Simulation summary

formula, symmetry, case, functional, result, lab value
MnGa₃O₆, P1̄, -, r2SCAN+U, volumetric mass density 5.56 g/cm3; E_compound − E_competing phases 19 meV/atom, -
AuRuO₃, C2/m, -, DFT (r2SCAN), volumetric mass density 7.89 g/cm3; E_coh 4.33 eV atom⁻¹; N(E_F) 0.313 per eV per atom, -
Ba₂HfNbTe₆, P3, -, DFT (r2SCAN), volumetric mass density 6.27 g/cm3; E_compound − E_competing phases 62 meV/atom; E_coh 4.30 eV atom⁻¹, -
MoMn₃AlAs₄, P2₁/m, -, r2SCAN+rVV10, volumetric mass density 6.27 g/cm3; E_compound − E_competing phases 145 meV/atom; E_coh 3.91 eV atom⁻¹; N(E_F) 0.38 per eV per atom, -
La₂WO₅(O₂), P1, -, r2SCAN+rVV10, volumetric mass density 6.84 g/cm3; E_compound − E_competing phases 61 meV/atom; E_coh 6.61 eV atom⁻¹, -
Cu₂Hg₂O₅, P4/mmm, -, r2SCAN+rVV10, volumetric mass density 9.71 g/cm3; E_compound − E_competing phases 311 meV/atom; E_coh 2.93 eV atom⁻¹; N(E_F) 0.58 per eV per atom, -
Fe₇Al, Im3̄m, -, DFT (r2SCAN), volumetric mass density 7.28 g/cm3; E_compound − E_competing phases 6 meV/atom; E_coh 4.63 eV atom⁻¹; N(E_F) 0.37 per eV per atom, -
Hg₃Cd₂Te₅, I4̄m2, -, r2SCAN+rVV10, volumetric mass density 7.01 g/cm3; E_compound − E_competing phases 3 meV/atom; E_coh 2.04 eV atom⁻¹, -
Sr₂Ge₃, C2/m, -, DFT (r2SCAN), volumetric mass density 4.56 g/cm3; E_coh 3.66 eV atom⁻¹; N(E_F) 0.203 per eV per atom, -
Tl₂InTaS₅, P1̄, -, DFT (r2SCAN), volumetric mass density 5.80 g/cm3; E_compound − E_competing phases 42 meV/atom; E_coh 4.06 eV atom⁻¹, -
Mg₃AgSb₃, R3̄m, -, r2SCAN+rVV10, volumetric mass density 5.18 g/cm3; E_compound − E_competing phases 53 meV/atom; E_coh 2.73 eV atom⁻¹; N(E_F) 0.16 per eV per atom, -
InTiIrO₅, P1̄, -, r2SCAN+U, volumetric mass density 7.77 g/cm3; E_compound − E_competing phases 135 meV/atom, -
MgMn2Pd3, C2/m, -, DFT (r2SCAN), volumetric mass density 8.32 g/cm3; E_compound − E_competing phases 24 meV/atom; E_coh 3.99 eV atom⁻¹; N(E_F) 0.19 per eV per atom, -
Na₂MgSc₂Te₅, P3m1, -, r2SCAN+rVV10, volumetric mass density 4.69 g/cm3; E_compound − E_competing phases 20 meV/atom; E_coh 3.82 eV atom⁻¹, -
KVH3, Pm-3m, -, r2SCAN+rVV10, volumetric mass density 2.64 g/cm3; E_compound − E_competing phases 56 meV/atom; E_coh 2.85 eV atom⁻¹, -
Ni₂SbP, P2₁/m, -, r2SCAN+rVV10, volumetric mass density 7.52 g/cm3; E_compound − E_competing phases 58 meV/atom; E_coh 4.38 eV atom⁻¹; N(E_F) 0.47 per eV per atom, -
Bi₂NiS₅, R3̄m, -, r2SCAN+rVV10, volumetric mass density 5.48 g/cm3; E_compound − E_competing phases 264 meV/atom; E_coh 3.37 eV atom⁻¹; N(E_F) 0.06 per eV per atom, -
AgAu₅Se₃, C2/c, -, r2SCAN+rVV10, volumetric mass density 11.58 g/cm3; E_compound − E_competing phases 57 meV/atom; E_coh 3.40 eV atom⁻¹; N(E_F) 0.05 per eV per atom, -
TaMo₂C₂, Cmc2₁, -, DFT (r2SCAN), volumetric mass density 11.03 g/cm3; E_compound − E_competing phases 17 meV/atom; E_coh 7.23 eV atom⁻¹; N(E_F) 0.40 per eV per atom, -
MnGeS₃, P2₁, -, r2SCAN+rVV10, volumetric mass density 3.30 g/cm3; E_compound − E_competing phases 31 meV/atom; E_coh 4.01 eV atom⁻¹, -
LaGa₃N₄, P3₁21, spin-restricted, DFT (r2SCAN), volumetric mass density 6.44 g/cm3; E_coh 4.74 eV atom⁻¹, -
Bi₂NiHfO₆, P1̄, -, r2SCAN+U+rVV10, volumetric mass density 8.58 g/cm3; E_compound − E_competing phases 61 meV/atom, -
SiAs2Se5, P63/mmc, -, r2SCAN+rVV10, volumetric mass density 4.91 g/cm3; E_compound − E_competing phases 126 meV/atom; E_coh 3.20 eV atom⁻¹; N(E_F) 0.10 per eV per atom, -
HfSi₃, Cmcm, -, DFT (r2SCAN), volumetric mass density 6.29 g/cm3; E_compound − E_competing phases 205 meV/atom; E_coh 5.32 eV atom⁻¹; N(E_F) 0.27 per eV per atom, -
Mn2IrPt, Cmmm, -, DFT (r2SCAN), volumetric mass density 14.57 g/cm3; E_compound − E_competing phases 38 meV/atom; E_coh 5.39 eV atom⁻¹; N(E_F) 0.70 per eV per atom, -
HfP₂, P2₁/m, -, r2SCAN+rVV10, volumetric mass density 8.16 g/cm3; E_coh 5.60 eV atom⁻¹; N(E_F) 0.341 per eV per atom, HfP2 (Pnma): density 8.165 g/cm³ (X-ray)
BiScO₂, Fmm2, -, r2SCAN+rVV10, volumetric mass density 7.05 g/cm3; E_compound − E_competing phases 81 meV/atom; E_coh 5.76 eV atom⁻¹; N(E_F) 0.06 per eV per atom, -
LiHf2O3(BO3), P21/c, -, DFT (r2SCAN), volumetric mass density 7.43 g/cm3; E_coh 7.02 eV atom⁻¹, -
MgAuInSe₂, P3̄, -, r2SCAN+rVV10, volumetric mass density 7.13 g/cm3; E_compound − E_competing phases 75 meV/atom; E_coh 3.52 eV atom⁻¹; N(E_F) 0.14 per eV per atom, -
Ir₃O₅, Pmn2₁, -, DFT (r2SCAN), volumetric mass density 12.54 g/cm3; E_compound − E_competing phases 57 meV/atom; E_coh 5.28 eV atom⁻¹; N(E_F) 0.51 per eV per atom, -
MoSi₃, Pmma, -, DFT (r2SCAN), volumetric mass density 5.03 g/cm3; E_compound − E_competing phases 123 meV/atom; E_coh 5.14 eV atom⁻¹; N(E_F) 0.13 per eV per atom, -
In₂RuO₅, P1, -, DFT (r2SCAN), volumetric mass density 7.01 g/cm3; E_compound − E_competing phases 80 meV/atom; E_coh 4.69 eV atom⁻¹, -